Simulation summary

[mBEEF] cubic Pd3V (Pm-3m): largest spin moment on one atom = 1.889 μB
[GGA-PBEsol] monoclinic Pd2US4 (C2/c) (remark: doubtful: the moment doesn't fit the electron count, so bands are partly filled on this k-mesh): largest spin moment on one atom = 1.846 μB